Calculated properties

Mo7Bi8Se14S12 [R3, #146] | r2SCAN+rVV10 | theoretical min. direct gap 0.50 eV